Computed values

aluminum-doped HfO$_2$ in the polar Pca2_1 phase, Al on 12.5% of cation sites with compensating V_O on 3.12% of O sites, (001) film, equibiaxial strain +2%, one SQS realization, cell contents Hf$_{28}$Al$_4$O$_{62}$; HSE06 on r2SCAN+rVV10 geometries (remark: not checked against measurements; a more distorted form of the stress-free polar phase is lower); computed band-gap energy (counting any defect levels): 5.5 eV
gaseous SbEt, name: ethylantimony; binary-encounter-Bethe (BEB) theory on Hartree-Fock orbitals with an ωB97M-V threshold (remark: not checked against measurements); total ionization cross section at an incident electron energy of 8 eV: 0.0650 Å²; total ionization cross section at an incident electron energy of 10 eV: 0.935 Å²; total ionization cross section at an incident electron energy of 12 eV: 2.00 Å²; total ionization cross section at an incident electron energy of 15 eV: 3.43 Å²; total ionization cross section at an incident electron energy of 20 eV: 5.87 Å²; total ionization cross section at an incident electron energy of 30 eV: 8.93 Å²
gas-phase reaction Al(N(CH3)2)(CH3)2 → AlH(CH3)2 + CH3NCH2; CCSD(T)//PBE0-D3(BJ) (remark: the same calculation in ωB97M-V missed its lab check on main-group barriers; the saddle lies below the separated products); ΔH‡(298 K), single step: 165.2 kJ/mol
a-InGaZnO (In:Ga:Zn = 5:1:6), O atom (bonded to 2 In and 1 Zn; 2.67 Å from the defect) at interstitial H (charge -1; as H on metal; nearest metals In at 1.8 Å, Zn at 2.2 Å, Zn at 2.5 Å, Zn at 3.2 Å and In at 3.3 Å); HSE06 on r2SCAN geometries (remark: such values missed their lab check; a learned potential made the glass; usually not the lowest form at this charge); nuclear quadrupole coupling constant C_Q of ¹⁷O: 4.57 MHz
amorphous SiO$_2$ surface carrying 4.1 × 10¹⁴ OH/cm², band of the bend of OH bonded to Si (the 2nd highest in wavenumber of 3 such; one mode per cell) at the reacting site before the step O-H* + SiH3(NiPr2) → O-SiH3* + HNiPr2, lateral cell size 1.5 nm²; r2SCAN+rVV10 (remark: not checked against measurements; one small patch, and a learned potential made the glass); surface-normal component of the infrared intensity per cell: 20 km/mol
a-ZrO$_2$/a-Al$_2$O$_3$ stack, O atom (bonded to 3 Al at 1.76 to 1.83 Å; 2.4 Å from the defect's centre; 3.8 Å into the amorphous Al2O3 from the interface) at an O vacancy (charge +2; 3.1 Å into the amorphous Al2O3 from the interface) in a stack; HSE06 ΔSCF (remark: atoms' shifts narrowly missed their lab check; one small model of the interface; includes a wider rearrangement of the stack; atoms move off their sites; the defect has rebonded away from its first site); E$_B$(O 1s, with defect) − E$_B$(O 1s, same atom without defect): 0.92 eV
polar orthorhombic (space group No. 29) Hf$_{0.5}$Zr$_{0.5}$O$_2$ co-substituted with Y (6.25% of cation sites) and Ce (3.12% of cation sites) plus compensating O-site vacancies (1.56% of O sites), zero pressure, single Zr$_{15}$Hf$_{14}$Y$_2$CeO$_{63}$ SQS realization, uniform (no nucleation or domain walls) switching through the tetragonal phase; r2SCAN+rVV10; average displacement of the anions with respect to the cations: 0.514 Å; anion effective charge Z$_{eff}$ averaged over its displacement: -1.96 e
SiMe3Cl adsorbed on bare anatase TiO2(101), 0.86 intact molecules per nm²; RPA@PBEsol//r2SCAN+rVV10 (remark: not checked against measurements; at best metastable, as a reacted form is lower in r2SCAN+rVV10); adsorption energy (negative if bound): -0.58 eV
In–Ir pair (neutral atoms, isolated), lowest-energy electronic state found; scalar-relativistic r2SCAN; energy gap between the two lowest electronic configurations found at 0.4 Å: 0.11 eV; energy gap between the two lowest electronic configurations found at 0.45 Å: 0.29 eV; energy gap between the two lowest electronic configurations found at 0.5 Å: 0.21 eV; energy gap between the two lowest electronic configurations found at 1.1 Å: 0.81 eV; energy gap between the two lowest electronic configurations found at 1.5 Å: 0.85 eV; energy gap between the two lowest electronic configurations found at 1.6 Å: 0.41 eV
4H-carborundum, C vacancy, lowest-energy configuration for each charge state; HSE06 (remark: not checked against measurements); E(2+/+) - E$_{VBM}$: 1.70 eV; pressure derivative of the (+2/+1) level position above the valence-band maximum: -6 meV/GPa; d[E$_C$ − ε(+2/+1)]/dP: 8 meV/GPa
Rh (elemental rhodium) (Fm$\bar{3}$m), self-supporting film (orientation (110), thickness 1.35 nm), thickness 10 ML, temperature 300 K, current direction [1$\bar{1}$0]; PBEsol + non-self-consistent spin-orbit coupling on rescaled r2SCAN geometries (remark: not checked against measurements; functionals differ widely on its moments); ballistic conductance per unit width: 27.2 G₀/nm; area-specific ballistic conductance G$_{bal}$/A: 1.58 ×10¹⁵ S/m²; (G$_{bal}$/A)/(G$_{bal}$/A)_bulk: 0.691; σ/σ$_{bulk}$ in the constant relaxation time approximation with τ = τ$_{bulk}$: 0.498
clean W(110) surface, reaction imidazole → C3H3N2* + H* (by C-H scission), lateral cell area: 1.13 nm²; optB88-vdW//r2SCAN+rVV10 (remark: not checked against measurements); energy of the adsorbed products relative to the separated reactants, with surface annealing: -2.54 eV
Sn6 cluster adsorbed on Si(111) with 1 ML H (H to top Si atom ratio of 1:1), without surface reaction; r2SCAN+rVV10 (remark: this method missed its lab check; the flat form isn't level); energy of the heaped or upright form less the flat-lying form: -1.45 eV
Ta4/Ru(0001), energetically preferred 3D or upright adsorption geometry; r2SCAN+rVV10; smallest Ta-Ta separation within the cluster: 2.55 Å; shortest bond length to surface Ru: 2.52 Å; total Bader charge of the cluster: 2.11 e; net Hirshfeld spin moment of the cluster: 1.1 μB; E$_{adh}$ (vs. isolated cluster at its as-adsorbed geometry, positive if bound): 15.70 eV
clean Si(001)-(2×1) with a top layer of Ge, reaction GeH4(g) → GeH3* + H* (dissociative adsorption) at the two atoms of one dimer (bare Ge and bare Ge), 2.36 nm² slab cell; transition-state theory on rev-vdW-DF2//r2SCAN+rVV10 (remark: r2SCAN+rVV10 missed its lab check on barriers); log10 k$_{ads}$→TS (k in s⁻¹) at 800 °C: 9.0
TiAl3 (I4/mmm), In on Al's site, the lowest of the inequivalent sites; r2SCAN (remark: not checked against measurements); dissolution energy of In with elemental bulk In and Al as reference states: 0.74 eV
perovskite SrZrO3, (111) film at -2% biaxial strain, space group P21/c, pseudocubic axes a ≤ b ≤ c, single domain at 0 K and fixed strain; LDA (remark: not checked against measurements); lowest eigenvalue of ε(0): 27.7; middle eigenvalue of the static dielectric tensor: 28.1; largest principal zero-frequency dielectric constant: 32.6
the gas-phase dissociative electron attachment e⁻ + MoO2(acac) → MoO2 + acac⁻, acac: acetylacetonato; PBE0-D3(BJ)//ωB97X-D3(BJ) (remark: not checked against measurements); thermochemical threshold E$_{th}$(0 K): 2.48 eV
Te–Lu pair (neutral atoms, isolated), lowest-energy state found, with respect to the isolated atoms; scalar-relativistic PBE0 (remark: not checked against measurements); interaction energy at a separation of 0.9 Å: 441.9 eV; interaction energy at a separation of 1 Å: 283.1 eV; interaction energy at a separation of 1.1 Å: 185.5 eV; interaction energy at a separation of 1.2 Å: 123.0 eV; interaction energy at a separation of 1.3 Å: 82.20 eV; interaction energy at a separation of 1.4 Å: 54.97 eV
A-type lanthanum sesquioxide, O vacancy neighboring an O vacancy, charge -2, spin 1, on the O site with 6 La at a mean 2.73 Å and the O site with 4 La at a mean 2.39 Å, about Cs symmetry, nucleus: La with 7 O at 2.35 to 2.80 Å, 5.36 Å from the atom with the most spin, mean of 2 alike; DD-PBE0 on HSE06 geometries (remark: hardly checked against measurements for such a metal; the orbital term is left out, and may be large; the isotropic part lacks core polarization); A$_{iso}$(¹³⁹La): -7.62 MHz; lanthanum-139 axial hyperfine parameter b (with A∥ = a + 2b): 0.75 MHz
TaC (tantalum(IV) carbide) (Fm$\bar{3}$m), vacancy-mediated Co diffusion, substituting for Ta, as a complex with a vacant Ta site; PBEsol on r2SCAN geometries (remark: not checked against measurements; activation energies built on it missed their lab check); migration barrier in all three dimensions: 4.17 eV; highest saddle-point energy for solute jumps, relative to the most stable solute–vacancy pair: 1.18 eV
the aqueous cleavage of the Si-O bond of Si(OH)2(O⁻)-OSiH3 (a cluster model of SiO2 in an alkali) by water, 3 further explicit waters, in pure water, associative path; DLPNO-CCSD(T)/CBS//B3LYP-D4 plus ωB97M-V/SMD solvation (remark: this method missed its lab check); free energy of activation ΔG$_{act}$ (25 °C, max. rise from reactants or any prior minimum): 55.5 kJ/mol; per-bond log10 TST rate (rate in s⁻¹) in water alone at T = 25 °C: 3.1
a-MoO$_3$ surface (4.1 OH nm⁻²) representing the native oxide of molybdenum, reaction Hacac → acac* + H* (by O-H scission; Hacac = acetylacetone (enol)), lateral cell area: 1.46 nm²; optB88-vdW//r2SCAN+rVV10 (remark: r2SCAN+rVV10 missed its lab check on barriers; a structure isn't fully relaxed; one patch of a glass that a learned potential made); transition-state energy relative to the adsorbed state: 0.48 eV
Sc,F-codoped monoclinic ZrO$_2$ (P21/c) with Sc on 3.12% of cation sites and F on 1.56% of anion sites, no applied stress, one SQS realization with cell contents Zr$_{31}$ScO$_{63}$F; PBEsol (remark: not checked against measurements); relative energy with respect to the ferroelectric Pca2_1 phase: -51.4 meV per formula unit
organosilicate glass (SiCOH) with CH3/Si = 1/3 (Si$_{30}$C$_{10}$O$_{55}$H$_{30}$ model), reaction Si-O + H2 → Si-H + H-O of one molecule with one Si-O bond, minimum over the sampled bonds of this type; r2SCAN on r2SCAN+rVV10 geometries (remark: the same calculation in r2SCAN+rVV10 missed its lab check on reaction energies; the glass is a bond-switching model); E(product) − E(empty glass) − E(free molecule): 0.80 eV
Cl substituting for Ru at the Σ5 (310)[001] symmetric tilt grain boundary in RuAl with the CsCl structure, solute replacing Ru at 2.9 Å from the GB plane, coverage of 1 atom per 0.84 nm²; r2SCAN (remark: not checked against measurements); segregation energy relative to a substitutional site in bulk RuAl (negative = favorable segregation): -0.13 eV
rhombohedral yttrium oxide fluoride, interstitial P, chemical potentials referenced to the elemental phases; rev-vdW-DF2 with HSE06 band edges (remark: a lower state may be missing; not checked against measurements); midgap formation energy: 5.16 eV; ground-state defect charge for E$_F$ − E$_V$ = E$_g$/2: 1 e
dissociation of adsorbed SiBr$_3$ into adsorbed SiBr$_2$ and Br on Mo(111); rev-vdW-DF2; d(Si–Br) at the transition state for the bond being cleaved: 3.01 Å; rigid-slab imaginary frequency at the first-order saddle point, given as a positive number: 46 1/cm; net QTAIM charge on the adsorbate in the transition state: -0.87 e; zero-point energy correction to the forward activation energy: -0.01 eV
a-Si$_3$N$_4$ slab terminated by NH$_2$ (4.3 nm⁻²) and NH (4.3 nm⁻²), reaction Mo(CO)6 → Mo(CO)5* + CO at a full inhibitor layer of butylamine (bound by BuNH2 → C4H11N*; 1.7 per nm²), less one molecule per cell,, lateral cell area: 1.16 nm²; HSE06-D3(BJ)//r2SCAN+rVV10 (remark: not checked against measurements; its edge-sharing tetrahedra may be unusually reactive; one patch of a glass that a learned potential made; the slab has a lower form); apparent activation energy relative to the separated reactants: 0.51 eV; transition-state energy relative to the adsorbed state: 1.22 eV; change in transition-state energy due to the inhibitor (inhibited − uninhibited, most favorable site on each): 0.03 eV; energy change of reaction from isolated reactants to adsorbed products: -0.07 eV; ΔE$_{rxn}$ (separated reactants → separated products): -0.06 eV
a-InGaZnO (In:Ga:Zn = 5:1:3), In atom (neighbours O at 2.13, 2.18, 2.19, 2.20 and 2.60 Å; nearest metal Zn at 3.06 Å; 2.04 Å from the defect) with the most spin in its sphere at an O vacancy holding one H (charge 0; as H on metal; the missing O was bonded to 2 In, 1 Ga and 1 Zn; nearest metals In at 2.0 Å, In at 2.0 Å, In at 2.6 Å, In at 3.3 Å and Ga at 3.5 Å); HSE06 on r2SCAN geometries (remark: not checked against measurements; a learned potential made the glass; the structure isn't a minimum in HSE06; it may ionize in a larger cell; this method's Ga and In couplings were 30 to 70% too small in two measured radicals; the isotropic part lacks core polarization; this form is never the stable one in HSE06); a$_{iso}$(¹¹⁵In): 3136 MHz; smallest-magnitude principal value of the ¹¹⁵In hyperfine tensor: 3082 MHz; ¹¹⁵In hyperfine interaction along the principal axis of second-strongest coupling: 3085 MHz; A$_{max}$(¹¹⁵In) (hyperfine principal value of largest magnitude): 3242 MHz
the gas-phase ligand exchange CrO2Cl2 + BH3 → CrH(O)2Cl + BH2Cl; ωB97X-D3(BJ) (remark: a species has a lower, rearranged form); distance between the newly bonded Cr and H atoms in the first product: 1.55 Å; Mayer bond order of the new Cr-H bond in the first product: 0.83; Hirshfeld atomic charge of chromium in product 1: 0.69 e
a-InGaZnO (In:Ga:Zn = 1:3:6), Zn atom (neighbours O at 1.85, 1.90 and 1.91 Å; nearest metal Zn at 2.97 Å; 2.32 Å from the defect) at an O vacancy (charge +2; the missing O was bonded to 1 In, 2 Ga and 1 Zn; nearest metals Zn at 2.3 Å, In at 2.6 Å, Ga at 2.8 Å, Ga at 2.9 Å and Ga at 3.1 Å); LAK on r2SCAN geometries (remark: such values missed their lab check; a learned potential made the glass); C_Q(⁶⁷Zn): 58.6 MHz; electric field gradient asymmetry parameter: 0.13